Simulation summary

Formula & Space group & Case & lab value & Theory & Remark & Result \\
\hline
Al$_{5}$Ga$_{2}$Ag & C2/m, #12 & - & - & PBEsol & - & density of electronic states g(E) within roughly 0.4 eV on either side of the Fermi level 0.354 states/eV per atom \\
Ga2PAs & - & (010) film, about 14 Å thick ({11-20} on the underlying hexagonal axes), with N for the outermost As & - & HISS & - & electron affinity χ 3.91 eV \\
ZnPtTi$_{4}$(110) surface & P4/mmm, #123 & 8.8 Å film & - & HSE06 & doubtful: it includes the strain energy of another functional's geometry & surface energy per unit area 2.10 J m⁻² \\
scandium monochloride & R$\bar{3}$m, #166 & two-dimensional (2D) nanosheet, 3 layers & - & rev-vdW-DF2 & - & workfunction 4.63 eV \\
BiBa$_{3}$AsS$_{8}$ & P3m1, #156 & - & - & r2SCAN & - & atomic volume 28.6 A^3/atom \\
AlGa$_{2}$In$_{2}$As$_{5}$(100) surface & I$\bar{4}$m2, #119 & 4.1 Å film & - & LDA & - & electron affinity χ 3.91 eV \\
CoRu$_{3}$TaTi$_{3}$ & P4mm, #99 & neutral Ru-on-Co antisite, 32-atom cell & - & r2SCAN & - & density of electronic states g(E) within roughly 0.4 eV on either side of the Fermi level 0.377 states/eV per atom; spin polarization near the Fermi level 22.66 %; total spin magnetic moment of the cell 5.595 Bohr magnetons; maximum site-projected spin moment 1.684 Bohr magnetons \\
CuPdLaCa & F$\bar{4}$3m, #216 & neutral Ca vacancy, 32-atom cell, from the pure elements & - & r2SCAN+SOC & doubtful: it includes the strain energy of another functional's geometry & defect formation energy 1.86 eV \\
CuGe$_{2}$P$_{3}$ & Imm2, #44 & - & CuGe2P3 (E1, F-43m): optical gap = 0.9 eV (powder, 300 K, diffuse reflection) & HSE06 & doubtful & calculated lowest direct bandgap 0.612 eV \\
AlNiCa(010) surface & Pbcm, #57 & 3.7 Å film & - & PBEsol & - & workfunction 2.52 eV \\
SrTe$_{2}$(100) surface & I4/mcm, #140 & 3.5 Å film & - & mBEEF & - & electron affinity χ 3.74 eV \\
MoTiSi & P31m, #157 & Hf on the Ti site, 1 in 9 & - & r2SCAN & - & cell parameter a 6.920 Å; c-axis lattice parameter 3.292 Å; average nearest-neighbor distance at the 13-coordinate dopant site 2.914 Å; atomic volume change ΔΩ/Ω$_{0}$ 1.114 % \\
Zn$_{2}$YbAs$_{2}$(11$\bar{2}$0) surface & P$\bar{3}$m1, #164 & 8.3 Å film & - & HISS & - & calculated energy band gap 1.53 eV \\
Al5Si & P-62m & (10-10) surface, 12.7 Å film & - & r2SCAN & doubtful & density of electronic states g(E) within roughly 0.2 eV on either side of the Fermi level 0.398 states/eV per atom \\
Al$_{4}$Ga$_{3}$As$_{7}$ & R3, #146 & neutral As vacancy (site 3 of 3), 28-atom cell, from the pure elements & - & PBEsol & - & defect formation energy 3.92 eV \\
Nb$_{2}$Ta$_{2}$Ti(110) surface & C2/m, #12 & 13.0 Å film & - & PBEsol & - & workfunction 4.11 eV \\
MoWGe$_{4}$(010) surface & Cmmm, #65 & 16.4 Å film & - & vdW-DF3-opt2 & doubtful: it includes the strain energy of another functional's geometry & surface energy per unit area 1.75 J m⁻² \\
ZrHf$_{3}$Se$_{4}$Te$_{4}$ & P3m1, #156 & Sb on the Te site (site 2 of 4), 1 in 12 & - & r2SCAN+D3(BJ) & - & density of electronic states g(E) within roughly 0.4 eV on either side of the Fermi level 0.212 states/eV per atom \\
Ti3InAl2 & P4/mmm & (110) surface, 6.1 Å film & - & r2SCAN+SOC & - & surface energy per unit area 1.69 J m⁻² \\
AlBi2LaO6 & R3, no. 146 & neutral La-on-Bi antisite (site 1 of 2), periodic cell with 30 atoms & - & r2SCAN+rVV10 & - & calculated largest energy gap near the Fermi level 2.917 eV; calculated energy gap between occupied and unoccupied states 2.917 eV \\
iridium monoboride & P$\bar{6}$m2, #187 & - & - & r2SCAN+SOC & - & density of electronic states g(E) within roughly 0.4 eV on either side of the Fermi level 0.318 states/eV per atom \\
α-quartz SiO2 & P3221 & Sb substituting for Si, 11.1% Sb & - & r2SCAN & - & total spin magnetic moment of the cell 1 Bohr magnetons; maximum site-projected spin moment 0.230 Bohr magnetons \\
Ti8Si & I4/mmm & (100) surface, 12.9 Å film & - & r2SCAN & - & surface energy per unit area 2.09 J m⁻² \\
Ga$_{4}$P$_{3}$As & Pm, #6 & Si on the P site (site 5 of 6), 1 in 12 & - & r2SCAN & - & cell parameter a 6.731 Å; lattice parameter b 3.903 Å; c-axis lattice parameter 12.96 Å; average nearest-neighbor distance at the 4-coordinate dopant site 2.384 Å; atomic volume change ΔΩ/Ω$_{0}$ 0.518 % \\
MgSiO3 post-perovskite & Cmcm & Ga substituting for Si, 1 in 6 & - & PBEsol & - & total spin magnetic moment of the cell 0.984 Bohr magnetons; maximum site-projected spin moment 0.093 Bohr magnetons \\
Y2RuNi3Ga4 & P-4m2 & Al substituting for Ga (site 2 of 3), 1 in 16 & - & PBEsol & - & substitution energy E$_{sub}$ -0.02 eV \\
HfIn2 & Cmmm & - & - & PBEsol & without LO-TO splitting & top zone-centre optical mode 171 cm⁻¹ \\
TaTiHf$_{2}$N & P4/mmm, #123 & - & - & r2SCAN & - & cell parameter a 4.475 Å; c-axis lattice parameter 4.111 Å \\
Sr2InAuN2 & P4mm & - & - & SCAN & - & density of electronic states g(E) within roughly 0.4 eV on either side of the Fermi level 0.685 states/eV per atom \\
Hf2Ni2Si3 & P21/m & As substituting for Si (3-fold site), 1 in 12 & - & r2SCAN+SOC & doubtful: it includes the strain energy of another functional's geometry & substitution energy E$_{sub}$ 0.81 eV \\
AgZn2AlTe4 & I-42m & Pt substituting for Ag, 1 in 4 & - & HSE06 & - & calculated largest energy gap near the Fermi level 1.294 eV; calculated energy gap between occupied and unoccupied states 0.000 eV \\
Zr2TiVS8 & P2/m & Cl substituting for S (site 4 of 4), 1 in 16 & - & r2SCAN+rVV10 & - & density of electronic states g(E) within roughly 0.4 eV on either side of the Fermi level 0.161 states/eV per atom; spin polarization near the Fermi level 87.77 %; total spin magnetic moment of the cell 3 Bohr magnetons; maximum site-projected spin moment 1.654 Bohr magnetons \\